First-principles data

Formula, Case, Theory, Remark, D_0 [eV]
the gas-phase dissociation nBuSH → nBu + SH, parent molecule: 1-butanethiol, PBE0-D3(BJ)//ωB97X-D3(BJ), not checked against measurements, 3.08
gas-phase dissociation ZrCpBr2 → ZrCpBr + Br, -, ωB97M-V//ωB97X-D3(BJ), not checked against measurements, 4.42
the gas-phase dissociation CHBr2 → CHBr + Br, -, CCSD(T)//ωB97X-D3(BJ), not checked against measurements; a ground state's spin is unsure; spin-contaminated, 2.94
SnFCl2 → SnFCl + Cl (gas phase), -, PBE0-D3(BJ)//ωB97X-D3(BJ), not checked against measurements, 1.80
gas-phase dissociation RhCp(chd) → Rh(chd) + Cp, "chd: 1,3-cyclohexadiene", r2SCAN-D4//ωB97X-D3(BJ), not checked against measurements, 4.52
the gas-phase dissociation SnCl2(OH) → SnCl(OH) + Cl, -, B2GP-PLYP-D3(BJ)//ωB97X-D3(BJ), not checked against measurements, 1.67
SnClBr3 → SnBr3 + Cl (gas phase), -, r2SCAN-D4//ωB97X-D3(BJ), not checked against measurements, 3.39
gas-phase dissociation Si(NH2)(OMe)2 → Si(OMe)2 + NH2, -, PBE0-D3(BJ)//ωB97X-D3(BJ), not checked against measurements, 2.53
gas-phase dissociation SnMe3(OAc) → SnMe2(OAc) + CH3, -, r2SCAN-D4//ωB97X-D3(BJ), not checked against measurements, 2.66
the gas-phase dissociation GaF3(py) → GaF3 + pyridine, py: pyridine, r2SCAN-D4//ωB97X-D3(BJ), not checked against measurements, 1.78
gas-phase dissociation SbMe2(NCO) → SbMe2 + NCO, -, r2SCAN-D4//ωB97X-D3(BJ), not checked against measurements, 3.40
gas-phase dissociation Mo(dmae) → Mo + dmae, dmae: 2-dimethylaminoethoxo, ωB97M-V//ωB97X-D3(BJ), not checked against measurements, 3.29